Computed values

Task: estimate the r²SCAN result for orthorhombic V2CrGa [No. 40].
Answer: volume 13.9 Å^3/atom

Task: estimate the r²SCAN result for monoclinic NaGd2OsO6 [No. 14].
Answer: volume 12.5 Å^3/atom

Task: estimate the r2SCAN+rVV10 result for trigonal CaPa2S6 [No. 162].
Answer: volume 26.9 Å^3/atom

Task: estimate the r²SCAN result for tetragonal DyRh2Ge2 [No. 139].
Answer: volume 17.3 Å^3/atom

Task: estimate the r²SCAN result for triclinic CaAsO3 [No. 2].
Answer: volume 14.5 Å^3/atom

Task: estimate the r²SCAN result for Nb5Rh [Cmmm].
Answer: volume 17.2 Å^3/atom

Task: estimate the r²SCAN result for monoclinic Hf4Mo2C3As3 [No. 15].
Answer: volume 14.8 Å^3/atom

Task: estimate the r2SCAN+rVV10 result for Sn2GeTe3 [P-3m1].
Answer: volume 29.7 Å^3/atom

Q: What does r²SCAN give for tetragonal NaTi2SbO6 [No. 99]?
A: The volume is 12.8 Å^3/atom.

Task: estimate the r²SCAN result for tetragonal Np2O2Te [No. 139].
Answer: volume 20.8 Å^3/atom

Task: estimate the r²SCAN result for hexagonal YFe3Ge2 [No. 194].
Answer: volume 15.9 Å^3/atom

Q: What does r²SCAN give for La3FeSn3 [C2/m]?
A: The volume is 29.1 Å^3/atom.

Task: estimate the r²SCAN result for monoclinic Rb3Sr2SbO6 [No. 12].
Answer: volume 17.7 Å^3/atom

Q: What does r2SCAN+rVV10 give for monoclinic ordered Cs0.5K0.5BeCl3 [No. 15]?
A: The volume is 30.6 Å^3/atom.

Q: What does r²SCAN give for tetragonal La2YAlO [No. 123]?
A: The volume is 24.2 Å^3/atom.

Q: What does r²SCAN give for tetragonal Fr2Ga3 [No. 139]?
A: The volume is 34.3 Å^3/atom.

Q: What does r2SCAN+rVV10 give for monoclinic Sr2PdSb [No. 11]?
A: The volume is 30.8 Å^3/atom.

Task: estimate the r²SCAN result for monoclinic MgAg2Ga2 [No. 12].
Answer: volume 17.6 Å^3/atom

Q: What does r2SCAN+rVV10 give for monoclinic Rb2TbYS4 [No. 10]?
A: The volume is 27.1 Å^3/atom.

Task: estimate the r²SCAN result for RhPd4Au [C2/m].
Answer: volume 15.2 Å^3/atom

Q: What does r²SCAN give for CaZn2GaAl [Imm2]?
A: The volume is 18.9 Å^3/atom.

Q: What does r²SCAN give for orthorhombic LaZn2Al [No. 63]?
A: The volume is 20.6 Å^3/atom.

Task: estimate the r2SCAN+U result for monoclinic CaMo(PO4)2 [No. 12].
Answer: volume 12.6 Å^3/atom

Q: What does r²SCAN give for tetragonal Cs3AuF7 [No. 127]?
A: The volume is 20.9 Å^3/atom.

Q: What does r²SCAN give for Nb6WSn [Pm-3]?
A: The volume is 18.1 Å^3/atom.

Task: estimate the r2SCAN+U result for trigonal K3NpTi2O8 [No. 164].
Answer: volume 16.6 Å^3/atom

Q: What does r2SCAN+U give for tetragonal Rb2NaVOF5 [No. 107]?
A: The volume is 14.9 Å^3/atom.

Q: What does r2SCAN+rVV10 give for hexagonal Cs2Rb3AuP2 [No. 194]?
A: The volume is 37.1 Å^3/atom.

Q: What does r2SCAN+rVV10 give for monoclinic Y6Ge2AsTe3 [No. 12]?
A: The volume is 27.1 Å^3/atom.

Task: estimate the r²SCAN result for tetragonal Ti4RuCu [No. 123].
Answer: volume 15.3 Å^3/atom

Task: estimate the r2SCAN+rVV10 result for triclinic C28H28CuN14 [No. 2].
Answer: volume 9.3 Å^3/atom

Q: What does r²SCAN give for monoclinic Li4(OH)3I [No. 11]?
A: The volume is 13.4 Å^3/atom.